Computed values

DFT-r2SCAN gives Zr2CoAu3 in P4mm (on the lattice of Zr2PdAu3) a mean density of states in a window of roughly ±0.2 eV centred on EF of 0.344 states/eV per atom, a near-EF spin polarization of 4.51 % and a max. atomic spin moment ms of 1.441 μ_B.
DFT-PBEsol gives tetragonal Re₃Pt₁₂Cu in P4/mmm (remark: without LO-TO splitting) a top zone-centre optical mode of 193 1/cm.
PET-OMat-S (machine-learned potential) gives hexagonal lithium persulfide in P6₃/mmc (+4.5% biaxial strain in the (0001) plane) an E_strain of 17.21 meV per atom and a half-trace of the in-plane stress tensor (compression negative) of 3.564 GPa.
DFT-PBEsol gives FeGe2 in I4/mcm a cell volume per atom of 13.7 A^3/atom.